Simulation summary

- amorphous oxide of Ga and Zn in the atomic ratio 2:1, Ga atom (bonded to 4 O at 1.83 to 1.92 Å), melt-quench model no. 5, without defects: r²SCAN (remark: such values missed their lab check; a learned potential made the glass) gallium-71 quadrupolar coupling C_Q -24.3 MHz, η (EFG) 0.86
- amorphous SiO2 surface with 4.1 OH groups per nm², band of the Si-O stretch of OH bonded to Si (mixed with the bend of OH bonded to Si; the higher in wavenumber of 2 such; one mode per cell) at the reacting site before the step O-H* + O-Ru(C5H5)* → (O)2Ru* + CpH (earlier: RuCp2 binds at O-H and loses Cp as CpH), 1.5 nm² per periodic cell: r²SCAN+rVV10 (remark: not checked against measurements; one small patch, and a learned potential made the glass) surface-normal component of the infrared intensity per cell 3.7 km/mol
- rearranged form of amorphous Si3N4 with F and NH, one impact of a neutral 25 eV He atom, incident along the normal, on a line that passes 1.77 Å from H 0.7 Å above the top and 1.30 Å from N at the top, slab at 0 K, at the moment of the greatest force on the projectile: RPBE on r²SCAN geometries (remark: not checked against measurements; one trajectory, not a mean; a learned potential made the glass) relative potential energy (reference: substrate at rest, projectile far from the surface) 14.24 eV
- paraguanajuatite (Bi2Se3), H_Se defect, Wyckoff position 6c, 3-fold coordinated by Bi, mean distance 2.85 Å, elemental reservoirs: r²SCAN+rVV10 with HSE06 band edges (remark: not checked against measurements) defect formation enthalpy with the Fermi energy at midgap 1.85 eV, q minimizing the formation energy E_f(q) at E_F = E_g/2 above the VBM 1 e